When Ni2PdCuSn4 (P-3m1, #164) is calculated with HSE06 hybrid DFT, the calculated E_gap is 0.00 eV.
When HfTiPd2Ge4 (P4mm, #99) is calculated with mBEEF, the calculated E_gap is 0.00 eV.
We ran HSE06 hybrid DFT on Al4ZrGeS10 (Amm2, #38) (ε_biax = +1% in the (100) plane) and found that its calculated E_gap is 1.46 eV.
We ran revTPSS on beta-dichromium nitride (-1.6% uniaxial deformation along [0001]) and found that its calculated E_gap is 0.00 eV. As measured, unstrained Cr2N (P-31m) has a band gap of 0 eV (metallic, no gap).
When Ga2AlAs3 (F222, #22) (lattice parameters set to Ga2AlSb3 values) is calculated with HSE06 hybrid DFT, the calculated E_gap is 0.00 eV.
When CaAuBi (P4/nmm) is calculated with HSE06 hybrid DFT, the calculated E_gap is 0.00 eV.
We ran HSE06 hybrid DFT on Mn3B7O13Br (F-43c, #219) (parallel spin configuration) and found that its calculated E_gap is 4.69 eV.
We ran DFT (PBEsol) on UV2 (Fd-3m, #227) (+3% uniaxial deformation along [001]) and found that its calculated E_gap is 0.00 eV.